First-principles data

With HSE06, we obtain for Pt2NiSi4 [R-3m, No. 166] (remark: doubtful: it includes the strain energy of another functional's geometry) a formation enthalpy of -0.52 eV per atom.
Calculations on La4HfZrRu2As4O4 [I-42m] with r²SCAN yield a formation enthalpy of -2.25 eV per atom.